formula  space group  case  functional  mean surface energy [J/m²]  mean tensile surface stress averaged over directions [N/m]
cubic In1 N1 Ti3  Pm-3m  (111)-oriented surface, terminated by Ti3In over N and, on the other side, terminated by N over Ti3In  r²SCAN  1.87  1.1
Fe2P-type dimanganese phosphide  -  (0001)-oriented surface, terminated by Mn3P2 over Mn3P and, on the other side, terminated by Mn3P over Mn3P2  r²SCAN  1.62  0.1
rhombohedral Al8 Sc1 Y3  R3m  (10-11)-oriented surface, terminated by Al over Y, 3 Al, Y, Al and Sc and, on the other side, terminated by Y over 3 Al and Sc  r²SCAN  1.39  1.5
tetragonal Be1 Ge1 Sb2  I-42d  (101)-oriented surface, terminated by a half-occupied layer of Sb over Be  r²SCAN+rVV10  0.92  2.2
B2 VRu  Pm-3m  (111)-oriented surface, terminated by Ru over V and, on the other side, terminated by V over Ru  r²SCAN  2.79  2.0
tetragonal B2 Ge1 Ir5 Mg2  P4/mbm  (210)-oriented surface, terminated by Mg over IrGe (out of Ir3Ge) and Mg and, on the other side, terminated by Mg over 2 Ir (out of Ir3Ge) and Mg  r²SCAN  2.12  2.5
tetragonal Ga1 Mo1 Ta1 Ti1  P4mm  (100)-oriented surface, terminated by MoGa over TiTa and, on the other side, terminated by TiTa over MoGa  r²SCAN  2.81  1.6
L12 NbZn3  Pm-3m  (110) surface, ending in NbZn over 2 Zn and, on the other side, ending in 2 Zn over NbZn  r²SCAN  2.27  0.9
tetragonal Hf1 La4 N5  I4  (110)-oriented surface, terminated by La over N and, on the other side, terminated by N over La  r²SCAN  0.91  0.8
monoclinic Al4 Mo1  Cm  (001)-oriented surface, terminated by Mo over 2 Al and, on the other side, terminated by 2 Al over Al  r²SCAN  1.71  1.0
Th6Mn23-type Zr6Fe23  Fm-3m  (111)-oriented surface, terminated by 3 Fe over Fe and, on the other side, terminated by Fe over 3 Fe  r²SCAN  2.33  1.5
tetragonal Ca4 S5 Y1  I4/mmm  (101)-oriented surface, terminated by a half-occupied layer of Ca over S, Ca, S, Ca, S and Ca and, on the other side, terminated by a half-occupied layer of Ca over S and Y  r²SCAN  1.14  0.0